First-principles data

WAsO4 (space group C2/m)
functional: r²SCAN
magnetic moment: 0.0 μB/atom

orthorhombic Mn3AgAsTe2 (space group Imm2, #44)
functional: r2SCAN+rVV10
remark: the magnetic order is undecided
magnetic moment: 0.0 μB/atom

triclinic Bi2SiTe5 (space group P1, #1)
functional: r2SCAN+rVV10
magnetic moment: 0.0 μB/atom

orthorhombic ZnGaPO (space group Pna21, #33)
functional: r2SCAN+rVV10
magnetic moment: 0.0 μB/atom